Simulation summary

c-diindium trioxide, Si-on-In substitution next to an O self-interstitial, charge +2, spin 1/2, on the In site with 6 O at a mean 2.19 Å, about C1 symmetry, nucleus: In with 6 O at 2.11 to 2.21 Å, 2.6 Å from the atom with the most spin by r2SCAN on HSE06 geometries (remark: the isotropic part lacks core polarization) → ¹¹⁵In isotropic hyperfine constant -22.1 MHz, anisotropic ¹¹⁵In hyperfine interaction constant b (A∥ = a + 2b) -0.71 MHz
indium gallium zinc oxide [P2/m], In vacancy, Ga and Zn ordered in rows, charge -2, spin 1/2, on the In site with 6 O at a mean 2.19 Å, about Cs symmetry, nucleus: In with 6 O at 2.11 to 2.29 Å, 3.97 Å from the atom with the most spin, mean of 2 alike by DD-PBE0 on HSE06 geometries (remark: the isotropic part lacks core polarization) → ¹¹⁵In isotropic hyperfine constant -2.89 MHz, anisotropic ¹¹⁵In hyperfine interaction constant b (A∥ = a + 2b) 0.25 MHz